Computed values

Calculations on Mg5STe3Se (space group Cm) with DFT-r2SCAN yield a formation enthalpy of -1.23 eV/atom.

Calculations on In2AlPAs2 (space group Pm) with BEEF-vdW (remark: doubtful: it includes the strain energy of another functional's geometry) yield a formation enthalpy of -0.28 eV/atom.

With DFT-r2SCAN, we obtain for Sc3RuCoAl4 (space group P-6) a formation enthalpy of -0.56 eV/atom.

Calculations on Cs2SeO3 (space group P-3m1) with SevenNet-l3i5 (machine-learned potential) yield a formation enthalpy of -1.46 eV/atom.

Calculations on Cu2Sb2Se5 (space group C2/m) with PET-OMat-S (machine-learned potential) (remark: doubtful: it includes the strain energy of another functional's geometry) yield a formation enthalpy of -0.12 eV/atom.

Calculations on orthorhombic CaTiO3 with MACE-MPA-0+D3(BJ) (machine-learned potential) yield a formation enthalpy of -3.39 eV/atom. Experimentally, CaTiO3 (Pnma) has a formation enthalpy of -1660.6 kJ/mol (298 K).

With DFT-PBEsol, we obtain for Ti2W2AlC3 (space group P63mc) a formation enthalpy of -0.56 eV/atom.

Calculations on Ir4Cu3Pd (space group C222) with DFT-HSE06 yield a formation enthalpy of 0.16 eV/atom.

Calculations on V12Ge3As (space group Fm-3) with rMS-RPBEl (remark: doubtful: it includes the strain energy of another functional's geometry) yield a formation enthalpy of -0.43 eV/atom.

With r2SCAN+rVV10, we obtain for Ti3Fe (space group Pm-3n) (remark: doubtful: the cell's symmetry or starting geometry may have kept it from a lower structure) a formation enthalpy of 0.12 eV/atom.

Calculations on HfSeH2 (space group R-3m) with MACE-MPA-0+D3(BJ) (machine-learned potential) yield a formation enthalpy of -0.87 eV/atom.

With DFT-r2SCAN, we obtain for NbPt2 (space group I4/mmm) a formation enthalpy of -0.75 eV/atom.

With DFT-PBEsol, we obtain for TiZn3 (space group P6_3/mmc) a formation enthalpy of -0.21 eV/atom.

Calculations on Hf5In3 (space group P4/mmm) with MACE-MPA-0 (machine-learned potential) yield a formation enthalpy of -0.18 eV/atom.

Calculations on Pd3TeS2 (space group R32) with MS-PBEl (remark: doubtful: it includes the strain energy of another functional's geometry) yield a formation enthalpy of -0.15 eV/atom.

With DFT-HSE06, we obtain for TaAlSi (space group P3212) (remark: doubtful: it includes the strain energy of another functional's geometry) a formation enthalpy of -0.41 eV/atom.

Calculations on MoRh2Zn (space group P4/mmm) with DFT (LDA) (remark: doubtful: it includes the strain energy of another functional's geometry) yield a formation enthalpy of -0.32 eV/atom.

Calculations on PbBiAsO5 (space group P-1) with DFT-r2SCAN yield a formation enthalpy of -1.43 eV/atom.

With MACE-MPA-0 (machine-learned potential), we obtain for Be6Hg2MgZn3Te12 (space group Cm) a formation enthalpy of -0.35 eV/atom.

Calculations on Sc2S3 (space group R-3c) with r2SCAN+rVV10 yield a formation enthalpy of -2.26 eV/atom. Experimentally, Sc2S3 (Fddd) has a formation enthalpy of -1171.5 kJ/mol, or -2.4284 eV/atom (298 K).

With rev-vdW-DF2, we obtain for PtSiS3 (space group C2/m) a formation enthalpy of -0.61 eV/atom.

Calculations on FrICl2 (space group R-3m) with SG4 yield a formation enthalpy of -1.13 eV/atom.

Calculations on Mg2CdTe3 (space group Cc) with DFT-r2SCAN yield a formation enthalpy of -0.89 eV/atom.

Calculations on MoAs2 (space group C2/m) with DFT-PBEsol yield a formation enthalpy of -0.31 eV/atom.